Simulation summary

Calculations on cubic Ca3Sc2Si3O12 (space group Ia-3d, #230) with r2SCAN yield a strongest IR peak position of 814 1/cm, an IIR of the strongest band of 4863 km/mol, a sum of infrared (IR) band intensities of 17206 km/mol and a highest polar longitudinal optical phonon frequency of 982 1/cm.
Calculations on YCu3S3 (space group R-3) with r2SCAN yield a strongest IR peak position of 225 1/cm, an IIR of the strongest band of 900 km/mol, a sum of infrared (IR) band intensities of 2156 km/mol and a highest polar longitudinal optical phonon frequency of 328 1/cm.